First-principles data

Crystal, Symmetry, Case, Functional, Remark, Result
(001)-oriented cubic Al5S8 surface, F-43m, t_film = 4.9 Å, r2SCAN+D3(BJ)-ATM, -, mean density of states in a window of roughly ±0.2 eV centred on EF 0.389 states/eV per atom
Ag4Al2La, -, "(100)-oriented film, around 10 Å in thickness, indices relative to the ordered structure's axes, outermost Ag exchanged for Li", DFT-PBEsol, -, mean density of states in a window of roughly ±0.2 eV centred on EF 0.582 states/eV per atom
Mg2Rh, -, "(110)-oriented film, thickness ~11 Å, Ti replacing the outermost Mg atoms", DFT-PBEsol, -, mean density of states in a window of roughly ±0.2 eV centred on EF 0.795 states/eV per atom
HgTi, -, "(101)-oriented film, thickness ~14 Å, Pd replacing the outermost Hg atoms", DFT-PBEsol, doubtful, mean density of states in a window of roughly ±0.2 eV centred on EF 1.154 states/eV per atom; degree of spin polarisation around EF 1.46 %; largest local magnetic moment (spin contribution) 0.939 Bohr magnetons
AuBaSn, -, "(100)-oriented film, thickness ≈ 10 Å, indices referred to the ordered cell", WC, -, mean density of states in a window of roughly ±0.2 eV centred on EF 0.438 states/eV per atom
(10-10)-oriented hexagonal Au2CuMg3Y3 surface, P-62m, t_film = 19.6 Å, DFT-r2SCAN, -, mean density of states in a window of roughly ±0.2 eV centred on EF 0.802 states/eV per atom
(100)-oriented tetragonal NiRuScSi2 surface, I-4m2, t_film = 11.5 Å, HSE12s, -, mean density of states in a window of roughly ±0.2 eV centred on EF 0.343 states/eV per atom
tetragonal Co3Ir4Ru, P4/mmm, -, DFT-r2SCAN, -, mean density of states in a window of roughly ±0.2 eV centred on EF 1.063 states/eV per atom; degree of spin polarisation around EF -19.30 %; largest local magnetic moment (spin contribution) 2.061 Bohr magnetons
rhombohedral Al4As3GaN2, R3m, -, r2SCAN+rVV10+SOC, -, mean density of states in a window of roughly ±0.2 eV centred on EF 0.059 states/eV per atom
(101)-oriented tetragonal CoGaZr4 surface, P4/mcc, t_film = 4.1 Å, DFT-PBEsol, -, mean density of states in a window of roughly ±0.2 eV centred on EF 1.337 states/eV per atom
(10-10)-oriented hexagonal AlCCrTa surface, P6_3mc, t_film = 7.7 Å, AM05, -, mean density of states in a window of roughly ±0.2 eV centred on EF 0.793 states/eV per atom; degree of spin polarisation around EF 16.34 %; largest local magnetic moment (spin contribution) 2.849 Bohr magnetons
Pt4Cu3Sn, I4/mmm, -, DFT-PBEsol, -, mean density of states in a window of roughly ±0.2 eV centred on EF 0.343 states/eV per atom; Hill-averaged shear modulus GH 68.35 GPa; polycrystalline Young's modulus (Hill) 185.5 GPa; second-order elastic constant C11 294.4 GPa; second-order elastic constant C12 167.3 GPa; second-order elastic constant C13 192.2 GPa
CaNbBi2O8, Cmmm, "(010) surface, 3.6 Å film", mTASK, -, mean density of states in a window of roughly ±0.2 eV centred on EF 0.280 states/eV per atom
(10-10)-oriented hexagonal InNSc2 surface, P6_3/mmc, t_film = 14.0 Å, DFT (LDA), -, mean density of states in a window of roughly ±0.2 eV centred on EF 0.706 states/eV per atom
(100)-oriented tetragonal Ca2P3Pd2Pt2 surface, I-4m2, t_film = 8.2 Å, DFT-PBEsol, -, mean density of states in a window of roughly ±0.2 eV centred on EF 0.495 states/eV per atom
BaRu2Ge2, Fddd, "(010) surface, 7.9 Å film", r2SCAN+SOC, -, mean density of states in a window of roughly ±0.2 eV centred on EF 0.687 states/eV per atom
(110)-oriented cubic MoNbTaW surface, F-43m, t_film = 4.5 Å, DFT-r2SCAN, -, mean density of states in a window of roughly ±0.2 eV centred on EF 1.299 states/eV per atom
(001)-oriented orthorhombic C3MoTi3 surface, Cmcm, t_film = 8.6 Å, r2SCAN+SOC, -, mean density of states in a window of roughly ±0.2 eV centred on EF 0.242 states/eV per atom
(110)-oriented tetragonal AuTi4Zn surface, P4/mmm, t_film = 4.2 Å, DFT-r2SCAN, -, mean density of states in a window of roughly ±0.2 eV centred on EF 1.502 states/eV per atom
(100)-oriented monoclinic Ca2Pd6Sb surface, C2/m, t_film = 4.7 Å, DFT-PBEsol, doubtful, mean density of states in a window of roughly ±0.2 eV centred on EF 0.459 states/eV per atom
(110)-oriented cubic LiNi2Si surface, Fm-3m, t_film = 5.8 Å, DFT-PBEsol, -, mean density of states in a window of roughly ±0.2 eV centred on EF 0.520 states/eV per atom
(110)-oriented tetragonal Hf5Rh4Ru surface, P4/mmm, t_film = 9.3 Å, DFT-PBEsol, -, mean density of states in a window of roughly ±0.2 eV centred on EF 0.589 states/eV per atom
(10-10)-oriented hexagonal NiSnY surface, P-62m, t_film = 18.7 Å, DFT-PBEsol, -, mean density of states in a window of roughly ±0.2 eV centred on EF 0.562 states/eV per atom
(100)-oriented orthorhombic GaPd2Sr2 surface, Fdd2, t_film = 10.1 Å, DFT-PBEsol, -, mean density of states in a window of roughly ±0.2 eV centred on EF 0.701 states/eV per atom
Ag2Cu7, R-3, -, DFT-r2SCAN, -, mean density of states in a window of roughly ±0.2 eV centred on EF 0.285 states/eV per atom
CaMgCu, Pbcm, "(100) surface, 5.7 Å film", DFT-r2SCAN, -, mean density of states in a window of roughly ±0.2 eV centred on EF 0.619 states/eV per atom
(110)-oriented monoclinic BaCu2Sr3 surface, C2/m, t_film = 8.3 Å, DFT-PBEsol, -, mean density of states in a window of roughly ±0.2 eV centred on EF 0.896 states/eV per atom
(10-11)-oriented rhombohedral CrV4 surface, R-3m, t_film = 3.4 Å, DFT (LDA), -, mean density of states in a window of roughly ±0.2 eV centred on EF 1.368 states/eV per atom
(100)-oriented tetragonal As2Rh2Y surface, P4/nmm, t_film = 6.2 Å, DFT-PBEsol, -, mean density of states in a window of roughly ±0.2 eV centred on EF 0.814 states/eV per atom
(11-20)-oriented 1T-palladium diselenide surface, -, t_film = 9.4 Å, DFT-HSE06, -, mean density of states in a window of roughly ±0.2 eV centred on EF 0.104 states/eV per atom
monoclinic Al6CuNiPt2, Cm, -, DFT-HSE06, -, mean density of states in a window of roughly ±0.2 eV centred on EF 0.175 states/eV per atom
orthorhombic AlCuNi, Cmcm, -, DFT (LDA), -, mean density of states in a window of roughly ±0.2 eV centred on EF 0.303 states/eV per atom